Computed values

formula	case	method	remark	result
Al(C2H5)2F adsorbed on Al/Co-terminated CoAl(110)	-	rev-vdW-DF2	some starts fell apart, so it may be short-lived	d_min(Al–Co), adsorbate Al to surface Co 2.42 Å; shortest aluminum-aluminum bond from adsorbate to surface 2.69 Å; d_min(C–Co), adsorbate C to surface Co 2.17 Å; d_min(F–Al), adsorbate F to surface Al 1.93 Å; r_max(Al–C), adsorbate-internal bonds 2.25 Å; intramolecular C–C bond length of the adsorbed species 1.54 Å
AlMeCl2 adsorbed on bare Co(0001)	coverage 1.19 per nm², reacted: split into AlCH3 (on Co) and 2 × Cl (on Co), 2 Al-Cl bonds opened	rev-vdW-DF2	-	d_min(Al_ads-Co_surf) 2.41 Å